DFT results

DFT-r2SCAN predicts that monoclinic Hg2PCl2 (space group P21/c, #14) has a volume of 24.5 Å³/atom.